{"formula": "cubic Y2O3", "sg": "Ia-3", "case": "Ge on Y's site next to N on O's site, charge +1, C1 symmetry", "xc": "RPBE at r²SCAN's lattice", "N-Ge bond distance at the defect site [Å]": 1.873}